HfO2(-111) (monoclinic, fluorinated surface, 18.3 F/nm²), reaction Hf* + 4 F* + 4 CH3COOH(g) → Hf vacancy + Hf(CH3COO)4(g) + 4 HF(g) at a top Hf atom (originally bonded to 6 F; already out on the surface, 6.3 Å from its lattice site), after surface restructuring, in a cell of 1.31 nm² by ωB97M-V//r2SCAN+rVV10 (remark: r2SCAN+rVV10 missed its lab check on which materials etch; the surface has many rebuilt forms, and lower ones may exist; the surface is metastable, as it has a lower form) → energy of the overall reaction per atom removed 2.72 eV
cleavage of hydrogen from surface-bound CH3N(CH3)CH2CH2NCH3, with CH3N(CH3)CH2CH2NCH2 and H both staying adsorbed, on NiAl(100) terminated by aluminum by harmonic transition-state theory on optB88-vdW//rev-vdW-DF2 (remark: the same calculation in rev-vdW-DF2 missed its lab check on barriers; the barrier may be too low, as DFT didn't follow the whole path) → decadic logarithm of the forward rate coefficient in s⁻¹ at 200 °C 4.7, decadic logarithm of the forward rate coefficient in s⁻¹ at 300 °C 6.2, decadic logarithm of the forward rate coefficient in s⁻¹ at 400 °C 7.2, log10 of the reverse rate constant in s⁻¹ at 300 °C, per site at unit coverages 0.6
a shorted capacitor of wurtzite Al0.67Sc0.33N (0001) between Pt(111) electrodes, 8 cation planes thick, ordered alloy with zigzag chains of the rarer cation, fcc Pt strained to fit the film, abrupt single-domain model, with Ti in place of the metal of the electrode's first plane at its top interface, polarized toward the top interface by LDA on r2SCAN+rVV10 geometries (remark: the same calculation in HSE06 missed its lab check; an electrode reconstructed) → electron barrier Φe at the interface with negative bound polarization charge 1.37 eV, electron injection barrier at the electrode to which the polarization points 0.56 eV, φBp at the interface where P points from the electrode into the film 1.18 eV, depth of the valence-band maximum below the electrode Fermi level (P toward the interface) 1.99 eV
the reaction Ni(EtCp)2* → Ni(cyclo[C(CHCH3)CHCHCHCH])(EtCp)* + H* on Ni/Si-terminated NiSi(111) precovered with 2.6 N(CH3)2 per nm², 1.54 nm² cell by RPBE//rev-vdW-DF2 → coverage-induced shift of the transition-state energy from its clean-surface value, both relative to the gas phase 1.50 eV
amorphous In-Ga-Zn-O (In:Ga:Zn = 1:1:2), Ga atom (bonded to 4 O; 3.61 Å from the defect) at an O vacancy holding one H (charge -1; as H on metal; the missing O was bonded to 1 In and 3 Zn; nearest metals Zn at 1.7 Å, In at 1.8 Å, Zn at 2.2 Å, Zn at 2.5 Å and Zn at 3.5 Å) by LAK on r2SCAN geometries (remark: such values missed their lab check; a learned potential made the glass; it may ionize in a larger cell; metals trap two of the electrons, and in HSE06 such forms are almost never as stable as charge +1) → C_Q(⁷¹Ga) -16.4 MHz
gas-phase reaction Mo(MeCp)(CO)2(NO) + SiH(OSiH3)3 → MoH(CO)2(NO) + Si(OSiH3)3(cyclo[C(CH3)CHCHCHCH]), second reactant: a molecular model of a hydride; surface modeled: silica by transition-state theory with Eckart tunneling on PW6B95-D3(BJ)//ωB97X-D3(BJ) (remark: not checked against measurements) → log10(k∞/cm³ molecule⁻¹ s⁻¹) at 100 °C -51.1, log10(k∞/cm³ molecule⁻¹ s⁻¹) at 200 °C -42.2, log10(k∞/cm³ molecule⁻¹ s⁻¹) at 300 °C -37.4, log10(k∞/cm³ molecule⁻¹ s⁻¹) at 400 °C -34.4
individual S atom on an uncovered GaN(10-10) substrate by transition-state theory on PBEsol with r2SCAN+rVV10's prefactor (remark: the same calculation in r2SCAN+rVV10 missed its lab check on barriers; the program warned about an electronic state; assumes that the spin changes freely along the path) → single-path hopping rate in the second most favourable direction at 25 °C 6.8e-18 s⁻¹, single-path hopping rate in the second most favourable direction at 100 °C 9.3e-12 s⁻¹, single-path hopping rate in the second most favourable direction at 250 °C 9.3e-05 s⁻¹, single-path hopping rate in the second most favourable direction at 400 °C 0.71 s⁻¹
oxidation of the Si–C bond in Si(OH)F2-CH3 (a cluster model of a low-k organosilicate dielectric) by aqueous H2O2, reactants plus 3 explicit H2O, etchant conc. 1 M, multistep oxidative route by ωB97M-V/SMD//B3LYP-D4 (remark: this method missed its lab check; probably too high, as this functional overestimates saddles with a long O-O bond) → ΔG‡_TS2 vs. infinitely separated reactants, C-O formation, Si-C and O-O scission, H transfer, 25 °C 147.0 kJ mol⁻¹
OH⁻ + N(CH3)4⁺ cleavage of GeH3-H at its Ge-H bond in water, 3 extra explicit H2O, [preassociated etchant] = 1 M, associative mechanism by PBE0-D3(BJ)/SMD//B3LYP-D4 (remark: this method missed its lab check; the change with temperature is unreliable; rough, as its top isn't a saddle; ωB97M-V's barriers for Ge and SiGe are far above those from measured etch rates) → log10 k (Eyring, per bond, k in s⁻¹, 80 °C, 1 M preassociated etchant) -5.2
wurtzite AlN (space group P63mc), Sc on Al's site next to a vacancy of Al, charge -2, spin 1/2, about C1 symmetry, nucleus: Al with 4 N at 1.87 to 1.90 Å, 1.87 Å from the atom with the most spin, the lower in isotropic coupling's size of 2 such by PBEsol on HSE06 geometries (remark: the isotropic part lacks core polarization) → ²⁷Al Fermi contact coupling A_iso -22.0 MHz, b(²⁷Al) = (A∥ − A_iso)/2 0.74 MHz
dipalladium silicide (space group P-62m), interstitial Au atom by optB86b-vdW on r2SCAN geometries (remark: not checked against measurements) → dissolution energy of Au, referenced to bulk Au 0.79 eV
HfO2 layer on the (001) surface of silicon, Si atom (bonded to 3 Si at 2.33 to 2.47 Å; 3.8 Å from the defect's centre; 4.3 Å into the Si from the interface) at a Si vacancy (charge 0; 4.6 Å into the Si from the interface) in a stack by r2SCAN ΔSCF on HSE06 geometries (remark: atoms' shifts narrowly missed their lab check; one small model of the interface; atoms move off their sites; the defect has rebonded away from its first site; the frozen core made Si's shifts 12% too large in test molecules) → Si 2p core-level shift relative to the mean binding energy inside defect-free Si 0.32 eV
the third intermediate in the aqueous cleavage of the Si-O bond of SiF3-OSn(OH)3 (a cluster model of a silicate of Sn) by water, 3 further explicit waters, in pure water, associative path; at this point: adduct by ωB97M-V/SMD//B3LYP-D4 → Wiberg bond order (WBO) of the silicon–oxygen bond to the leaving group 0.50, charge of the central Si in Knizia's intrinsic atomic orbital scheme 2.03 e, IAO atomic charge on the departing O atom -0.84 e
α-aluminum(III) oxide, N–N complex (N_O–N_O), q = +1, point group C1 by r²SCAN → d(N–N) at the defect 1.446 Å, net integrated spin magnetization 1 μB
bare monoclinic WO3(001), etch step *W + *OH + HBr(g) → *W-Br + H2O(g) (HBr turning OH into H2O; once the site has reacted with 1 HBr), 1.08 nm² cell by HSE06-D3(BJ)//r2SCAN+rVV10 (remark: not checked against measurements) → adsorption energy of the unreacted molecule (negative = exothermic) -0.59 eV, energy of the separated products relative to the separated reactants 0.27 eV, energy of the adsorbed products relative to the separated reactants, before desorption -0.69 eV
unmodified copper (110), ordered monolayer of the thiol C4H10S (R-SH → RS* + ½ H2, R = butyl) by BEEF-vdW on rev-vdW-DF2 geometries (remark: not checked against measurements; without the metal adatoms that real thiolates bind; a thicker slab binds a little more weakly; a small difference, which magnifies errors) → reaction energy per additional molecule as coverage goes from 3.72 to 4.46 nm⁻² (negative if favourable) -2.2 eV, reaction energy per additional molecule as coverage goes from 4.46 to 5.58 nm⁻² (negative if favourable) -1.1 eV
reaction CuI* → Cu* + I* on Al/Cu-terminated η2-CuAl(001) (axes b < c < a) by harmonic transition-state theory on optB88-vdW//rev-vdW-DF2 (remark: the same calculation in rev-vdW-DF2 missed its lab check on barriers; the saddle has no imaginary mode on a rigid slab) → decadic logarithm of the forward rate coefficient in s⁻¹ at 200 °C 8.4, decadic logarithm of the forward rate coefficient in s⁻¹ at 300 °C 9.1, decadic logarithm of the forward rate coefficient in s⁻¹ at 400 °C 9.5, log10 of the reverse rate constant in s⁻¹ at 300 °C, per site at unit coverages 11.1, reactive sticking coefficient at 300 °C (log10) 0.0
V-substituted 3C-SiC (F-43m) at a doping level of 1.5×10²¹ atoms/cm³ (3.12% of C lattice positions), neutral dopants in a periodic supercell, lattice constants fixed at the undoped r2SCAN values, 3m site symmetry, without SOC by LAK on r2SCAN geometries (remark: not checked against measurements; one dopant per cell can't show mixed charge states) → host-band free-carrier density normalised to the dopant density 0.00
an In dangling bond (backed by two P and one O) near the interface of HfO2 on In-terminated InP(001), 0.9 Å into the InP from interface 2, the lower cation-terminated (001) face of InP against HfO2, total charge +1, reaction: In-H → bare In + H in a nearby bond by r²SCAN (remark: one path at one site in one model; more than one step, with one saddle converged; the products have a lower arrangement; only H's modes are counted; not checked against measurements) → zero-point vibrational energy (ZPVE) correction to the forward barrier height, with H -0.021 eV, change in forward barrier height due to zero-point energy, deuterated -0.015 eV, zero-point energy correction to the reverse barrier for hydrogen -0.065 eV, zero-point vibrational energy correction to the reverse activation barrier, deuterium isotope -0.046 eV, ZPE correction to the reaction energy (H) 0.043 eV, zero-point vibrational energy (ZPVE) correction to the energy of reaction, deuterium case 0.031 eV
O-terminated TiN(111) (1 ML of O on the sites of the next N layer, with H on one third of the O atoms), C atom (in C12H35HfN4; bonded to 2 H, N and C; one of 4 alike) of reacted Hf(NEtMe)4 (turned into C12H35HfN4 (with H3 from the slab, on O)), coverage 0.62 × 10¹⁴ cm⁻² by PBEsol ΔSCF on r2SCAN+rVV10 geometries (remark: its lab check passed, but had no case like this; an idealized termination; other products may be lower; the hole is probably overscreened in this small cell) → C 1s binding energy (referenced to the Fermi level, calibrated to one measured line) 287.19 eV
3C-SiC (space group F-43m), C on Si's site next to N on C's site, 3C polytype, charge 0, spin 1/2, about C3v symmetry, nucleus: Si with 4 C at 1.87 to 1.91 Å, 2.66 Å from the atom with the most spin, mean of 3 alike by PBEsol on HSE06 geometries → site spin magnetisation (Voronoi-cell integration) 0.023 electrons
interstitial C near the interface of amorphous HfO2 on amorphous InGaZn4O7, 4.5 Å into the amorphous InGaZn4O7 from interface 2, bonded to 3 O at charge +4, bonded to 1 Ga + 2 O at charge +2, Fermi level at the VBM of amorphous InGaZn4O7, against graphite by HSE (remark: one site in one model; not converged with the cell's size; not checked against measurements) → E^f (q = +4) -8.26 eV, E^f (q = +2) -3.68 eV
gas-phase oxygen transfer NbCp(CO)3 + N2O → NbOCp(CO)3 + N2 by ωB97X-D3(BJ) → ΔrS(298 K, 1 bar) 7.7 J/(mol K), zero-point vibrational energy contribution to the heat of reaction -9.5 kJ mol⁻¹
Ru-site P at the [1-10] symmetric tilt Σ3 (112) grain boundary in CsCl-type RuAl, one solute per 0.87 nm² of boundary area by r²SCAN (remark: not checked against measurements; the host has moments that may be an artifact) → minimum segregation energy over all sites, relative to a substitutional site in bulk RuAl (negative if bound) -0.93 eV